First-principles data

Within r2SCAN, a neutral N interstitial in Ti2ZnO [P21/m] (32-atom cell) is found to have a largest host-atom relaxation distance of 0.218 Å. The point defect Pt_Au in Cu3AuCa2Ge4 [P-4m2, tetragonal] (site fraction 1/4) was studied in PET-OMat-S (machine-learned potential), where its substitution energy equals -0.8 eV. Within MACE-MPA-0+D3(BJ) (machine-learned potential), the point defect Bi_Sn in PtSn2TiS8 [P-3m1, trigonal] (site fraction 1/6) is found to have a substitution energy of 1.3 eV. The (101) surface of Hf4IrAs [P4/mcc] (8.4 Å film) was studied in MS-PBEl (remark: doubtful: the differences between the cells may be largely numerical noise or rounding), where its WF equals 3.7 eV. Within rev-vdW-DF2, the point defect Zr_Ba (site 1 of 2) in CuPtBa2 [R3m, rhombohedral] (site fraction 1/14) is found to have a N(E) within ~0.4 eV of EF of 0.775 states/eV per atom. Within r2SCAN+D3(BJ), Sb2Te5 [C2/m, monoclinic] is found to have a min. optical phonon freq. at Γ (imag. as negative) of 36.60 cm^-1. Zr3TaTe8 [R-3m] was studied in r2SCAN+D3(BJ), where its a equals 7.787 Å, its c-axis lattice parameter equals 21.01 Å, its mass density equals 6.662 g/cm³, its average nearest-neighbor distance equals 2.850 Å and its mean interlayer d-spacing equals 7.004 Å. the SnAg2BeS4 (100) surface [I-4, tetragonal] (slab thickness = 8.4 Å) was studied in HISS, where its CBM depth below vacuum equals 3.3 eV. The point defect Nb_Ta^0 (site 2 of 2) in Ta2NbV2C5 [R3m, rhombohedral] (40-atom supercell) was studied in r2SCAN, where its avg. 1NN radial relaxation around the defect (+ outward, − inward) equals 0.015 Å and its largest host-atom relaxation distance equals 0.026 Å. The (10-10) surface of Ta2Co3Si [P63/mmc] (12.5 Å film) was studied in HISS, where its WF equals 4.7 eV. Within PBEsol, NbV3Au2 [Amm2] is found to have a N(E) within ~0.4 eV of EF of 0.824 states/eV per atom, a Hill-averaged shear modulus GH of 61.20 GPa, an E_Hill of 166.5 GPa, a maximum zone-centre phonon frequency ω_max of the modelled cell of 294.8 cm^-1, a ΔH_mix relative to Nb2Au (Fmmm) and V2Au (Fmmm) of 16.10 meV atom⁻¹ and a Poisson's ratio νH in the Hill approximation of 0.360. BiSb5Se9 [Cm] was studied in PET-OMat-S+D3(BJ) (machine-learned potential), where its E_form equals -0.3 eV per atom.